Task: estimate the the learned potential PET-MAD, at its own relaxed structure and not DFT's result for Cs3Hg4F12 (P4/mmm).
Answer: volume, as a learned potential alone relaxes it 19.34 Å³ per atom, formation energy, as a learned potential alone relaxes it -2.028 eV per atom and energy above rivals, as a learned potential alone relaxes it 10 meV per atom

Task: estimate the r²SCAN result for KIr4ZnGaP2 (P4/mmm) (no spin).
Answer: calculated band gap 0.00 eV

Q: What does r2SCAN+rVV10 give for CrVAs2O6 (No. 163)?
A: The volume is 13.0 Å³ per atom.

Task: estimate the r2SCAN+U result for Ca3Fe7O13 (No. 8).
Answer: magnetic moment 0.00 μB per atom